Q: What does LDA give for a neutral O monovacancy (site 4 of 4) in ordered Hf0.5Zr0.5O2 (Pc) (24-atom host supercell, chemical potentials taken from the elemental phases) (remark: doubtful: it includes the strain energy of another functional's geometry)?
A: The energy of formation is 6.99 eV.

Q: What does MACE-MPA-0 (machine-learned potential) give for the neutral Cu interstitial in alpha-Sn (32-atom host supercell, chemical potentials taken from the elemental phases)?
A: The energy of formation is 1.08 eV.

Q: What does SevenNet-l3i5 (machine-learned potential) give for neutral Li on the In site in LiIn (Pm-3m) (In-rich environment, 32 atoms per supercell)?
A: The energy of formation is 0.61 eV.

Task: estimate the PBEsol result for a neutral Zr monovacancy in rocksalt ZrN (Fm-3m) (N-rich environment, 32 atoms per supercell) (remark: doubtful).
Answer: energy of formation -0.31 eV